Formula	Case	Theory	Remark	Decadic logarithm of the uptake rate ratio r(Ru(0001))/r(ZrO2) at 150 °C	Decadic logarithm of the uptake rate ratio r(Ru(0001))/r(ZrO2) at 250 °C	Decadic logarithm of the uptake rate ratio r(Ru(0001))/r(ZrO2) at 350 °C
bare Ru(0001) versus hydroxylated monoclinic ZrO2(-111), with 4.5 bridging OH per nm²	initial uptake of tricarbonyl(trimethylenemethane)ruthenium after the inhibitor acetic acid (100 Pa; a layer with a one-molecule gap in each cell wherever it stays), precursor at 10 Pa	transition-state theory on optB88-vdW//r²SCAN+rVV10 (no better than guessing on published processes)	r2SCAN+rVV10 missed its lab check on sticking probabilities; first steps on ideal surfaces, not a film's selectivity; this approach missed its lab check on selectivity; uptake on Ru(0001) is rough; uptake on ZrO2 may be too low	-9.9	-8.4	-7.2